Relaxed structures from a DFT study of N on O's site next to Y on Zr's site in ZrSiO4 (I41/amd)

They can include metastable forms, forms that only their symmetry keeps from distorting, and reference structures, such as a clean host or a free molecule. Many lattices were held, and may come from another functional. Learned potentials proposed many of the starting structures, and made any amorphous part.

A supercell with the defect (1 N, 119 O, 30 Si, 1 Y and 29 Zr atoms, net moment 2 μB), relaxed in HSE06:
180
Lattice="-9.9342 3.3114 -8.982 3.3114 9.9342 8.982 9.9342 -3.3114 -8.982" pbc="T T T"
O -0.004 0.439 -16.804
Si -0.002 1.652 -15.72
O 1.213 1.649 -14.642
O -1.225 1.651 -14.648
Zr -3.315 1.651 -14.224
O 3.302 -0.443 -13.809
O 0.007 3.727 -13.14
Zr -0.013 1.641 -12.727
O -2.104 1.644 -12.312
O -4.532 1.66 -12.31
O 2.041 1.655 -12.288
O 2.098 4.957 -11.649
Zr 6.621 -1.813 -11.278
Si -3.317 1.651 -11.23
Si 3.269 1.655 -11.226
Zr 0.008 4.932 -11.22
O -0.02 0.425 -10.802
O -6.625 2.889 -10.802
O -0.02 2.858 -10.801
N 6.624 0.313 -10.523
O -3.313 2.869 -10.16
O 3.307 0.444 -10.136
O 3.291 2.872 -10.142
O 3.312 7.061 -10.15
Si -0.017 1.641 -9.726
Zr -3.308 4.967 -9.74
Zr 3.314 4.967 -9.73
Si 6.623 1.832 -9.604
O 5.41 -1.655 -9.328
O 7.836 -1.658 -9.327
O -5.409 4.973 -9.312
O -1.211 4.956 -9.308
O 1.222 4.952 -9.316
O 5.406 4.98 -9.304
O 1.203 1.644 -8.651
O 1.223 8.263 -8.655
O -1.228 1.649 -8.644
O 5.387 1.737 -8.591
Si 6.623 -1.646 -8.238
Zr -3.317 1.655 -8.236
Zr 3.281 1.668 -8.221
Si -6.626 4.973 -8.233
Si 0.008 4.96 -8.232
Zr 3.315 8.276 -8.235
O -3.314 3.747 -7.855
O -3.309 6.196 -7.858
O 3.318 -0.423 -7.82
O 3.306 3.755 -7.81
O 3.311 6.187 -7.816
O 6.625 -0.42 -7.17
O -6.647 3.75 -7.165
O 0.024 3.74 -7.159
O -6.645 6.195 -7.165
O 0.028 6.187 -7.166
O 6.622 3.764 -7.144
O 6.629 6.196 -7.149
Si -3.311 4.973 -6.788
Zr -0.013 1.655 -6.731
Zr 6.623 1.666 -6.681
Si 3.31 4.973 -6.734
Zr 0.003 8.272 -6.74
O -4.53 1.647 -6.314
O -2.101 1.647 -6.313
O 8.725 1.64 -6.3
O 2.089 1.662 -6.316
O 4.524 1.661 -6.297
O -4.52 8.319 -6.332
O -2.09 8.322 -6.335
O 2.094 8.283 -6.32
O 4.527 8.277 -6.321
O -4.57 4.977 -5.772
O -2.052 4.975 -5.772
O 8.72 4.933 -5.665
O 2.097 4.974 -5.655
O 4.533 4.972 -5.663
Si -3.304 8.362 -5.252
Si -3.316 1.615 -5.232
Si 9.946 1.627 -5.238
Si 3.302 1.671 -5.233
Zr -6.622 4.965 -5.24
Zr -0.002 4.961 -5.239
Zr 6.627 4.978 -5.241
Si 3.311 8.278 -5.243
O -0.003 0.433 -4.819
O 6.624 0.439 -4.813
O 0.004 2.863 -4.825
O 6.627 2.872 -4.81
O -6.612 7.062 -4.822
O -0.005 7.063 -4.825
O 6.622 7.062 -4.819
O -0.002 9.496 -4.825
O 3.299 0.46 -4.153
O 9.947 2.841 -4.16
O 3.309 2.886 -4.156
O 3.317 7.064 -4.164
O 3.306 9.491 -4.163
O -3.308 9.586 -4.184
O -3.315 2.768 -4.097
O -3.305 7.193 -4.15
Zr 9.941 4.9 -3.757
Y -3.312 5.018 -3.84
Si 0.001 1.651 -3.743
Si 6.626 1.654 -3.731
Zr 3.324 4.975 -3.745
Si -6.616 8.277 -3.742
Si -0.001 8.279 -3.745
Si 6.618 8.28 -3.743
O -5.474 4.936 -3.327
O -1.149 4.931 -3.327
O 1.269 4.969 -3.306
O 5.419 4.977 -3.33
O 7.852 4.963 -3.329
O -1.216 1.632 -2.663
O 7.846 1.649 -2.662
O 1.215 1.664 -2.662
O 5.405 1.657 -2.662
O -5.405 8.293 -2.658
O -1.212 8.294 -2.661
O 1.218 8.274 -2.669
O 5.405 8.289 -2.662
O 7.836 8.26 -2.664
Si 6.634 4.971 -2.252
Zr -3.309 8.319 -2.264
Zr 3.312 1.672 -2.238
Si 0.042 4.964 -2.244
Zr 3.307 8.276 -2.248
O 9.94 3.703 -1.824
O 3.329 3.755 -1.822
O 9.939 6.117 -1.833
O -3.311 6.218 -1.785
O 3.333 6.191 -1.824
O -3.311 10.39 -1.826
O 0.005 3.752 -1.152
O 6.629 3.753 -1.183
O 0.019 6.182 -1.164
O 6.633 6.187 -1.17
O -0.004 10.371 -1.165
Zr 0.01 1.653 -0.749
Si 9.941 4.91 -0.742
Si 3.327 4.974 -0.749
Zr 0.001 8.276 -0.749
Zr 6.611 8.285 -0.748
Si -3.313 11.604 -0.746
O 2.093 1.664 -0.334
O -2.092 8.288 -0.324
O 2.094 8.273 -0.331
O 4.527 8.283 -0.327
O 8.723 4.945 0.325
O 2.109 4.977 0.328
O 4.54 4.971 0.329
O -4.531 11.593 0.329
O -2.097 11.598 0.332
O -2.075 5.049 0.391
Zr 6.628 4.975 0.738
Si 3.308 8.278 0.749
Zr 0.031 4.968 0.758
Si -3.309 8.294 0.754
O -0.006 2.871 1.168
O 0.01 7.054 1.162
O 6.629 7.081 1.16
O 0.002 9.489 1.172
O 3.317 7.06 1.826
O 9.933 7.068 1.817
O 3.302 9.494 1.828
Zr 3.328 4.965 2.246
Si 0.004 8.266 2.242
Si 6.626 8.297 2.242
Zr -3.313 11.601 2.247
O 1.226 4.955 2.664
O 1.222 8.247 3.319
O 5.405 8.307 3.314
O 7.846 8.311 3.314
Zr 3.316 8.275 3.739
O 3.319 6.183 4.161
O -0.002 10.288 4.788
Zr 6.621 8.317 5.241
O 2.094 8.265 5.657
O 4.527 8.287 5.657
Si 3.311 8.276 6.735
O 3.309 9.494 7.812

A supercell with the defect (1 N, 119 O, 30 Si, 1 Y and 29 Zr atoms), relaxed in HSE06:
180
Lattice="-9.9342 3.3114 -8.982 3.3114 9.9342 8.982 9.9342 -3.3114 -8.982" pbc="T T T"
O 0.019 0.41 -16.776
Si -0.012 1.622 -15.692
O -1.235 1.604 -14.623
O 1.201 1.628 -14.617
Zr -3.325 1.654 -14.219
O 3.291 -0.444 -13.813
O -0.005 3.733 -13.124
Zr -0.039 1.638 -12.714
O -2.119 1.645 -12.301
O -4.542 1.658 -12.307
O 1.995 1.665 -12.277
O 2.096 4.956 -11.66
Zr 6.668 -1.653 -11.269
Si -3.332 1.648 -11.222
Si 3.219 1.658 -11.221
Zr 0.004 4.957 -11.233
O -0.034 0.427 -10.798
O -6.629 2.897 -10.804
O -0.03 2.869 -10.795
O -3.325 2.871 -10.152
O 3.305 7.054 -10.151
O 3.262 0.442 -10.147
O 3.291 2.873 -10.141
Si -0.01 1.649 -9.726
Si 6.736 1.775 -9.691
Zr -3.309 4.969 -9.735
Zr 3.327 4.97 -9.739
O 5.457 -1.541 -9.356
O 7.885 -1.74 -9.279
O -5.402 4.99 -9.305
O -1.208 4.973 -9.332
O 1.234 4.964 -9.344
O 5.393 5.041 -9.292
O 1.216 1.643 -8.657
O 5.454 1.577 -8.703
O 1.22 8.296 -8.654
O -1.22 1.65 -8.644
Si 0.019 4.971 -8.278
Si 6.647 -1.637 -8.242
Zr -3.318 1.652 -8.233
Zr 3.328 1.656 -8.25
Si -6.624 4.97 -8.231
Zr 3.312 8.263 -8.23
O 3.317 -0.423 -7.83
O 3.331 3.75 -7.811
O -3.274 3.754 -7.832
O -3.269 6.196 -7.836
O 3.293 6.182 -7.805
O 6.676 -0.429 -7.151
O -6.649 3.749 -7.162
O 0.039 3.749 -7.203
O 6.584 3.77 -7.153
O -6.665 6.197 -7.168
O 0.044 6.188 -7.2
O 6.629 6.197 -7.133
Zr -0.007 1.634 -6.751
Si -3.29 4.976 -6.756
Zr -0.012 8.301 -6.751
Zr 6.637 1.664 -6.723
Si 3.329 4.964 -6.734
O -4.532 1.63 -6.331
O -2.1 1.63 -6.331
O 2.096 1.673 -6.328
O 4.533 1.669 -6.337
O 8.726 1.651 -6.266
O -4.518 8.321 -6.343
O -2.094 8.326 -6.343
O 2.077 8.268 -6.31
O 4.517 8.254 -6.309
O -4.583 4.984 -5.785
O 8.722 4.947 -5.662
O -2.041 4.981 -5.694
O 2.109 4.959 -5.644
O 4.527 4.98 -5.64
Zr 0.031 4.953 -5.376
Si 3.315 1.678 -5.255
Zr -6.65 4.964 -5.25
Si -3.305 8.365 -5.255
Si -3.317 1.612 -5.248
Si 9.946 1.642 -5.205
Zr 6.632 4.975 -5.245
Si 3.297 8.262 -5.237
O -0.049 2.874 -4.852
O 0.019 0.442 -4.836
O 6.615 0.439 -4.815
O 6.615 2.876 -4.82
O -0.07 7.026 -4.831
O -6.611 7.064 -4.828
O 6.63 7.06 -4.807
O -0.004 9.473 -4.824
O 3.32 0.47 -4.169
O -3.331 2.79 -4.155
O 3.307 2.9 -4.175
O 3.282 7.038 -4.162
O -3.298 7.197 -4.153
O -3.31 9.596 -4.199
O 9.948 2.862 -4.138
O 3.298 9.47 -4.149
Si 0.012 1.661 -3.758
Y -3.451 5.031 -3.793
Si 6.617 1.659 -3.741
Zr 3.314 4.968 -3.731
Zr 9.938 4.953 -3.735
Si -0.014 8.248 -3.75
Si -6.618 8.278 -3.747
Si 6.624 8.284 -3.739
O 0.852 4.932 -3.374
O -5.549 4.942 -3.345
O 5.378 4.973 -3.314
O 7.825 4.961 -3.333
O -1.181 1.612 -2.657
O 1.234 1.678 -2.688
O 5.398 1.671 -2.665
O 7.834 1.657 -2.666
O 1.206 8.237 -2.671
O -5.41 8.296 -2.662
O -1.216 8.275 -2.655
O 5.401 8.273 -2.666
O 7.841 8.303 -2.659
O -1.641 4.44 -2.641
Si 6.615 4.971 -2.251
Zr -3.313 8.326 -2.253
Zr 3.305 1.661 -2.244
Zr 3.299 8.28 -2.244
Si -0.106 4.84 -2.085
O 9.94 3.748 -1.822
N -2.76 3.832 -1.833
O 3.246 3.767 -1.838
O 3.255 6.17 -1.847
O 9.936 6.184 -1.837
O -3.313 10.405 -1.831
O -3.35 6.328 -1.72
O 6.618 3.755 -1.177
O 6.632 6.192 -1.177
O -0.009 10.365 -1.163
O -0.068 6.143 -1.136
O 0.166 3.693 -1.002
Si 9.943 4.974 -0.755
Zr 6.635 8.291 -0.758
Zr 0.013 1.61 -0.714
Si 3.291 4.974 -0.742
Zr -0.011 8.263 -0.742
Si -3.317 11.61 -0.744
O 2.101 1.635 -0.334
O -2.087 8.323 -0.306
O 2.092 8.264 -0.336
O 4.527 8.264 -0.339
O 4.534 4.964 0.301
O 8.723 4.974 0.319
O -4.532 11.588 0.336
O -2.1 11.61 0.33
O 2.11 5.01 0.368
O -2.048 5.121 0.443
Zr 6.629 4.976 0.734
Si 3.312 8.27 0.742
Zr 0.029 4.956 0.837
Si -3.316 8.305 0.754
O 6.651 7.086 1.148
O -0.02 2.853 1.231
O 0.03 7.061 1.177
O 0.01 9.491 1.169
O 3.323 7.063 1.829
O 9.889 7.075 1.82
O 3.306 9.491 1.815
Zr 3.33 4.97 2.25
Si 0.012 8.277 2.25
Si 6.628 8.3 2.234
Zr -3.316 11.597 2.252
O 1.229 4.962 2.701
O 1.227 8.268 3.329
O 5.405 8.31 3.303
O 7.844 8.322 3.311
Zr 3.317 8.278 3.739
O 3.325 6.186 4.159
O 0.011 10.317 4.801
Zr 6.619 8.319 5.234
O 2.099 8.274 5.659
O 4.529 8.285 5.652
Si 3.316 8.27 6.733
O 3.338 9.476 7.82
